Computed values

At the r²SCAN level, CoIn$_{2}$NiSn$_{2}$ (#160) shows a unit-cell parameter a of 4.350 Å, a length of lattice vector c of 21.34 Å, a D$_{calc}$ of 8.331 g/cm^3, an average nearest-neighbour interatomic distance of 2.653 Å, a shortest Ni nearest-neighbour distance of 2.669 Å and a longest center-to-vertex distance in the Ni coordination polyhedron of 2.694 Å.